Calculated properties

Crystal & Space group & Theory & Volume-normalised absorption cross-section of a small spherical particle in water over 400–700 nm [μm²/μm³] & Volume-normalised absorption cross-section of a small spherical particle in water over 700–1350 nm [μm²/μm³] \\
\hline
monoclinic La$_{2}$NiPdCu & P2$_{1}$/m, no. 11 & r²SCAN & 17 & 6.0 \\
tetragonal CaGaBi$_{2}$ & P4/nmm, no. 129 & r2SCAN+rVV10 & 10 & 4.4 \\
trigonal CaTiPt$_{2}$Ga$_{2}$ & P-3m1, no. 164 & r²SCAN & 17 & 6.5 \\
Sc5SnSe4 & I4/m & r²SCAN & 20 & 15 \\
rhombohedral La$_{4}$C$_{2}$Se & R-3m, no. 166 & r2SCAN+rVV10 & 18 & 6.4 \\
Sc4IrPt2 & R-3m & r²SCAN & 20 & 4.7 \\
hexagonal ZnGaAl$_{2}$ & P6$_{3}$/mmc, no. 194 & r²SCAN & 2.6 & 0.71 \\
hexagonal Sc$_{2}$VB$_{6}$ & P6/mmm, no. 191 & r²SCAN & 16 & 5.3 \\